Computed values

crystal & space group & case & functional & remark & harmonic mean of the directional hole effective masses [m_0] & experiment \\
\hline
C$_{6}$H$_{2}$Br$_{2}$N$_{2}$O & P2$_{1}$2$_{1}$2$_{1}$, #19 & at 4 GPa & r²SCAN+D3(BJ) & doubtful & 4.709 & - \\
Se & P2$_{1}$, #4 & - & HSEsol & doubtful & 0.529 & Se (trigonal, P3121): hole mass 1.4 m_e (density-of-states) \\